Task: estimate the r2SCAN meta-GGA result for Sc<sub>6</sub>Rh<sub>30</sub>Ge<sub>19</sub> (Pm).
Answer: E<sub>f</sub> -0.67 eV atom⁻¹

Task: estimate the r2SCAN, of the electrons alone, at long wavelengths result for KAu(IO<sub>3</sub>)<sub>4</sub> (C2).
Answer: index of refraction 2.003 and optical anisotropy Δn 0.308

Task: estimate the r2SCAN meta-GGA result for LiLaBeSi (R3m).
Answer: density ρ 4.02 g/cm³ and cohesion energy 3.82 eV atom⁻¹

Q: What does r2SCAN+rVV10 give for BiBr (bismuth(I) bromide) (C2/m)?
A: The electron density-of-states effective mass is 0.52 m_0, the m*<sub>e</sub> along the lightest axis is 0.13 m_0, the electron effective mass in the heaviest direction is 2.90 m_0, the vertical energy gap from the conduction band edge to the next band up is 0.59 eV, the hole density-of-states effective mass is 0.62 m_0 and the m<sub>h</sub>* along the lightest direction is 0.33 m_0.

Q: What does r2SCAN meta-GGA give for PaIr<sub>2</sub>BeSi (I4mm)?
A: The max. atomic moment is 0.41 μB, the magnetisation μ<sub>0M</sub> is 0.08 T and the absolute DOS spin polarization at E<sub>F</sub> is 16 %.

Task: estimate the r2SCAN+rVV10 result for CaBeSi (I4<sub>1</sub>md).
Answer: V/N 18.6 A^3/atom

Q: What does r2SCAN+D4 give for (NO2)ClF4 (I4/mcm)?
A: The calculated min. direct gap is 2.42 eV.

Q: What does r2SCAN meta-GGA give for Ti<sub>3</sub>Pd<sub>8</sub>In<sub>5</sub> (Pm-3m)?
A: The V/N is 16.7 A^3/atom.

Task: estimate the r2SCAN meta-GGA result for CaSnP<sub>2</sub>Se<sub>6</sub> (R3).
Answer: E<sub>f</sub> -0.64 eV atom⁻¹

Q: What does r2SCAN, from the optical spectrum give for Sc<sub>4</sub>AsS<sub>3</sub> (I4/mmm)?
A: The Drude plasma energy ħω_p is 5.43 eV.

Task: estimate the r2SCAN+rVV10 result for K<sub>2</sub>SbTe<sub>3</sub> (P4/nmm).
Answer: optical transmission window width above the lowest-energy plasmon 0.10 eV, energy width of the hyperbolic regime 3.90 eV, C* value in CIELAB colour space 0.00, L* colour parameter 86, a* 0.00 and CIELAB b* 0.00

Q: What does r2SCAN meta-GGA give for KTlO (C2/m)?
A: The high-frequency dielectric constant is 4.70.

Task: estimate the r2SCAN+rVV10 result for RaSrAs<sub>2</sub> (P6<sub>3</sub>/mmc).
Answer: magnetic moment per atom 0.00 μB per atom

Task: estimate the HSE06 hybrid DFT result for LiMn2FeO6 (R3).
Answer: magnetic moment per atom 0.10 μB per atom

Task: estimate the Boltzmann equation in r2SCAN result for Dy<sub>2</sub>OS<sub>2</sub> (Pnma) (temperature: 300).
Answer: lattice thermal conductivity (κ<sub>xx</sub> + κ<sub>yy</sub> + κ<sub>zz</sub>)/3 at 300 K in r2SCAN 4.36 W/mK, smallest principal value of the lattice thermal conductivity tensor at 300 K from the Boltzmann transport equation with r²SCAN 2.30 W/mK, highest-to-lowest directional ratio of lattice thermal conductivity κ<sub>l</sub> at 300 K obtained by solving the BTE with r2SCAN force constants 3.03, mean fractional phonon linewidth ⟨Γ/ω⟩ at T = 300 K from r²SCAN 1.5 % and r2SCAN BTE coherent share of κ<sub>lat</sub> at 300 K 3 %

Task: estimate the r2SCAN+rVV10 result for CaBrCl (calcium bromide chloride) (Pca2<sub>1</sub>).
Answer: density ρ 3.25 g/cm³ and cohesion energy 4.22 eV atom⁻¹